W5Cs3S10F3 (P1) was studied in r2SCAN+rVV10, where its density equals 6.02 g/cm³, its energy above competing phases equals 56 meV/atom and its cohesive energy equals 5.13 eV/atom. Within HSE06 hybrid DFT, Rb2NiF6 (Fm-3m) is found to have a theoretical band gap of 4.66 eV.